First-principles data

Compound, Space group, Case, Theory, Remark, Result
"H-covered InP(001), 2×2 reconstructed", -, "neutral Si atom on In's site, 1.39 nm² periodic cell with one H atom on every dimer", RPBE//r2SCAN+rVV10, r2SCAN+rVV10 missed its lab check, segregation energy from the tenth atomic layer to the second atomic layer (negative if favourable) -0.27 eV; segregation energy from the tenth atomic layer to the fourth atomic layer (negative if favourable) -0.52 eV; segregation energy from the tenth atomic layer to the sixth atomic layer (negative if favourable) -0.14 eV; segregation energy from the tenth atomic layer to the eighth atomic layer (negative if favourable) -0.08 eV
gas-phase dissociative ionization e⁻ + MgCl(OtBu) → Mg(OtBu)⁺ (rearranged) + Cl + 2 e⁻, -, -, r2SCAN-D4//ωB97X-D3(BJ), not checked against measurements, thermodynamic threshold energy at 0 K 11.81 eV
amorphous As2Se3, -, "reaction As-As + H2O → As-OH + H-As of one molecule with one As-As bond, at one 2.52 Å bond picked for a low transition state, with the attacked As bonded to 2 Se and 1 As, and the leaving As to 2 Se and 1 As at angles of 86° and 96° to the bond", PBE0-D3(BJ) on r2SCAN+rVV10 geometries, the same calculation in r2SCAN+rVV10 missed its lab check on reaction energies; a learned potential made the glass; other bonds change too; includes a lasting rearrangement of the glass, E(product) − E(empty glass) − E(free molecule) 0.62 eV
Rh, Fm-3m, "free-standing 1.21 nm thick (110) film, 9 atomic layers, with 9.8 O atoms/nm² adsorbed in an ordered layer on the top face, 300 K, current along [1-10]", r²SCAN, "not checked against measurements; magnetic here, unlike the bulk, perhaps spuriously; functionals differ widely on its moments; another spin state competes", ballistic electrical conductance per unit width with a rigid -0.2 eV shift of the Fermi level 23.4 G₀/nm; ballistic electrical conductance per unit width with a rigid -0.1 eV shift of the Fermi level 23.9 G₀/nm; ballistic electrical conductance per unit width with a rigid +0.1 eV shift of the Fermi level 23.4 G₀/nm; ballistic electrical conductance per unit width with a rigid +0.2 eV shift of the Fermi level 22.6 G₀/nm